Crystal; Space group; Case; Functional; Calculated VBM–CBM gap [eV]
Ti2Mo2N3; I4/mmm; (100) surface, 8.4 Å film; HSE; 0.00